1. BaSrTi2O6 [P4mm]: CHGNet 0.3.0 (machine-learned potential) V/N 12.9 Å³ per atom
2. AgCaLaTeO6 [No. 216]: MACE-MPA-0 (machine-learned potential) (remark: without LO-TO splitting) maximum zone-center phonon frequency (no LO-TO splitting) 688 cm-1
3. Ca3PbSe4 [No. 47]: PBEsol lowest zone-center optical phonon frequency (negative if imaginary) 55.28 cm-1
4. Ba3HfZr2O9 [No. 65]: PBE V/N 15.1 Å³ per atom